First-principles data

| Compound | System | Theory | Remark | Result |
|---|---|---|---|---|
| amorphous In-Ga oxide (In:Ga = 1:1) | O atom (bonded to 2 In and 1 Ga; 2.86 Å from the defect) at an O vacancy (charge 0; the missing O was bonded to 1 In and 2 Ga; nearest metals Ga at 1.4 Å, Ga at 1.6 Å, In at 2.6 Å, In at 3.8 Å and In at 3.9 Å) | LAK on r2SCAN geometries | such values missed their lab check; a learned potential made the glass | quadrupole coupling C_Q of ¹⁷O 3.61 MHz |
| amorphous InGaZnO_x (In/Ga/Zn molar ratio 4/1/1) | O atom (bonded to 3 In and 1 Zn; 2.88 Å from the defect) at an O vacancy (charge 0; the missing O was bonded to 2 In and 1 Ga; nearest metals In at 1.6 Å, In at 1.8 Å, Ga at 2.8 Å, In at 3.2 Å and In at 3.9 Å) | r2SCAN | such values missed their lab check; a learned potential made the glass; includes a lasting rearrangement of the glass | quadrupole coupling C_Q of ¹⁷O 2.88 MHz; field-gradient asymmetry η 0.16 |